PBEsol+D3(BJ) run on ZnP2 (Pna21), (100)-oriented surface, 18.4 Å thin film finished: ionisation energy = 5.02 eV
HSE06 hybrid DFT run on Cd2Rb3Cl7 (I4/mmm), (100)-oriented surface, 7.8 Å thin film finished: calculated band gap = 3.94 eV
r2SCAN meta-GGA run on Ta2ScSr3O9 (P-3m1), neutral strontium vacancy (site 2 of 2), supercell size: 30 atoms finished: average outward movement of the atoms coordinating the defect site = 0.059 angstrom, maximum atomic displacement in the host lattice = 0.127 angstrom
GGA-PBEsol run on NbFrOBr4 (C2), neutral bromine vacancy (site 1 of 2), supercell size: 35 atoms finished: total magnetization of the cell = 1 μB
r2SCAN meta-GGA run on Pt2CoRh6, slab model of the (100) surface, film thickness ~11 Å, plane indexed on the ordered lattice, Ru replacing the outermost Rh atoms finished: net magnetization = 0.73 μB/atom
GGA-PBEsol run on MgSO4 (I41/amd), (100)-oriented surface, 9.9 Å thin film finished: ionisation energy = 7.83 eV
SOGGA run on Ni9In2Sn (P4/mmm), Pd substituting for Ni (site 1 of 4), 1 in 36 (remark: doubtful: it includes the strain energy of another functional's geometry) finished: substitution energy = -0.24 eV
GGA-PBEsol run on AlCu2Zr5 (I4/mmm), (100)-oriented surface, 10.7 Å thin film finished: surface energy σ = 1.80 J/m^2
r2SCAN meta-GGA run on VRu3Si2 (P4/mmm), neutral Ru vacancy (14-fold site), 24-atom cell, from the pure elements finished: energy of formation = 2.27 eV
GGA-PBEsol run on InCuAg2 (C2/m) finished: mean atomic volume = 16.4 Å3/atom
PET-OMAD-S (machine-learned potential) run on TiWHf2C4 (R3m), neutral titanium-on-tungsten antisite, relative to the pure elements, supercell of 32 atoms finished: energy of formation = -2.04 eV
vdW-DF-cx run on NiAs-type ScTe (P63/mmc), tungsten substitutional on scandium, on 1 of 24 sublattice sites finished: near-Fermi-level density of states (DOS, window half-width ≈ 0.4 eV) = 0.832 states/eV per atom
HSE06 hybrid DFT run on AlGa4N2P3 (R3m), (11-20)-oriented surface, 5.4 Å thin film finished: calculated smallest direct gap = 1.666 eV
r2SCAN meta-GGA run on Mo3VTa2 (R-3m) finished: formation energy per atom = -0.07 eV/atom
GGA-PBEsol run on Al3Pt4Sc (R-3m), (11-20)-oriented surface, 10.7 Å thin film finished: surface energy σ = 1.60 J/m^2
GGA-PBEsol run on HfN (P63/mmc) finished: near-Fermi-level density of states (DOS, window half-width ≈ 0.4 eV) = 0.233 states/eV per atom
r2SCAN meta-GGA run on juangodoyite CuNa2C2O6, lithium substitutional on sodium, on 1 of 8 sublattice sites finished: total magnetization of the cell = 4 μB, maximum spin magnetic moment on a single atom = 0.669 μB
GGA-PBEsol run on Co3MnMgO8 (C2), neutral native oxygen interstitial, supercell size: 26 atoms finished: total magnetization of the cell = 8 μB, maximum spin magnetic moment on a single atom = 2.656 μB
r2SCAN meta-GGA run on PtPd3Te8 (C2/m), neutral Pt-on-Pd antisite (site 1 of 2), 36-atom cell finished: near-Fermi-level density of states (DOS, window half-width ≈ 0.4 eV) = 0.420 states/eV per atom
DFT-LDA run on half-Heusler RhTiSb (F-43m), (110)-oriented surface, 6.4 Å thin film (remark: doubtful: it includes the strain energy of another functional's geometry) finished: surface energy σ = 1.91 J/m^2
HSE06 hybrid DFT run on ordered In0.5Al0.5Se (Cc) finished: calculated smallest direct gap = 1.267 eV, directional harmonic mean hole mass ⟨1/m_h*⟩⁻¹ = 0.497 m_0
HSE06 hybrid DFT run on VAg2KO4 (I-42m), neutral vanadium vacancy, relative to the pure elements, supercell of 32 atoms (remark: doubtful: it includes the strain energy of another functional's geometry) finished: energy of formation = 15.02 eV
vdW-DF run on ScNa2SbSe4 (P2/m) finished: bulk modulus B_0 = 38 GPa
HISS run on YSeO3F (P21/m), (010)-oriented surface, 10.5 Å thin film finished: ionisation energy = 8.04 eV
DFT-LDA run on WLuO4Cl (P-1), neutral lutetium vacancy, relative to the pure elements, supercell of 42 atoms (remark: doubtful: it includes the strain energy of another functional's geometry) finished: energy of formation = 13.19 eV
r2SCAN meta-GGA run on Zn3AgTi12 (P4/mmm), gold substitutional on zinc (site 2 of 2), on 1 of 6 sublattice sites finished: a-axis length = 4.021 angstrom, c-axis lattice parameter = 16.17 angstrom, average distance from the dopant site to its 12 nearest neighbors = 2.871 angstrom, relative change in mean atomic volume = 0.545 %
GGA-PBEsol run on HfV2O7 (Pa-3), C substituting for O (next to 2 V), 1 in 28 finished: total magnetization of the cell = 2 μB
HSE06 hybrid DFT run on K2Mg2CuAgSe4 (P-1) (remark: doubtful: it includes the strain energy of another functional's geometry) finished: formation energy referenced to the P2/c phases of KMgCuSe2 and KMgAgSe2 = -0.066 meV atom⁻¹
r2SCAN meta-GGA run on AlTi4N3 (P63/mmc), nickel substitutional on titanium (6-fold site), Ni doping level: 4.17% (remark: doubtful: the result may have an error that comes from the set-up or the analysis) finished: average distance from the dopant site to its 6 nearest neighbors = 2.233 angstrom
HSE06 hybrid DFT run on Ru3PtAl4 (R-3m), (11-20) surface, 8.4 Å film finished: near-Fermi-level density of states (DOS, window half-width ≈ 0.2 eV) = 0.306 states/eV per atom
r²SCAN+rVV10 run on CoPS3 (C2/m), isolated sheet, layer count 1 finished: mean nearest-neighbor separation = 2.115 angstrom, geometric thickness (center to center of the outermost atoms) = 2.816 angstrom, a-axis length = 5.728 angstrom
MS0 run on MnMoNbTa (P4mm), (110)-oriented surface, 13.2 Å thin film (remark: doubtful: it includes the strain energy of another functional's geometry) finished: surface energy σ = 2.87 J/m^2